Computed values

D022 tantalum trialuminide, Sc<sub>Ta</sub>, sublattice concentration 1/9 by OFR2 → DOS near E<sub>F</sub> (about ±0.4 eV) 0.221 states/eV per atom
BaMg<sub>2</sub>AgGe in I4mm, tetragonal, Vac<sub>Ge</sub><sup>×</sup>, 25 atoms/cell by TPSS → DOS near E<sub>F</sub> (about ±0.4 eV) 0.489 states/eV per atom
V<sub>2</sub>Mo<sub>2</sub>Ge<sub>3</sub>Si<sub>5</sub> in Amm2, orthorhombic, W<sub>V</sub> (next to 3 Ge and 7 Si), sublattice concentration 1/6 by DFT (LDA) → DOS near E<sub>F</sub> (about ±0.4 eV) 0.335 states/eV per atom
VNi<sub>3</sub>Se<sub>4</sub> in P-43m, cubic by r²SCAN-L → DOS near E<sub>F</sub> (about ±0.4 eV) 0.887 states/eV per atom
BaNb<sub>5</sub>O<sub>8</sub> in P4/m, tetragonal by DFT-PBEsol → DOS near E<sub>F</sub> (about ±0.4 eV) 0.202 states/eV per atom
SrCa2Zn2 in P4/mbm, Ga substituting for Zn, 1 in 12 by DFT-HSE06 → DOS near E<sub>F</sub> (about ±0.4 eV) 0.622 states/eV per atom
BaCa<sub>2</sub>Zn<sub>2</sub>Ga<sub>2</sub> in R-3m, rhombohedral, O<sub>i</sub><sup>×</sup>, 28 atoms/cell by DFT-HSE06 (remark: doubtful: the average over energy may be far from the value at the Fermi level itself, and can even change the other way) → DOS near E<sub>F</sub> (about ±0.4 eV) 0.384 states/eV per atom
InAl<sub>5</sub>N<sub>4</sub>P<sub>2</sub> in Cm, monoclinic, Ge<sub>Al</sub> (site 3 of 5), sublattice concentration 1/15 by DFT-PBEsol → DOS near E<sub>F</sub> (about ±0.4 eV) 0.060 states/eV per atom